Calculated properties

| Formula | Space group | Method | Result |
|---|---|---|---|
| Li2Sc2Hf5N8 | P-3m1 | DFT (r2SCAN) | shear modulus 166 GPa; E 393 GPa |
| orthorhombic Ga2GeO5 | Pnnm | hybrid DFT (HSE06) | calculated band-gap energy 4.48 eV |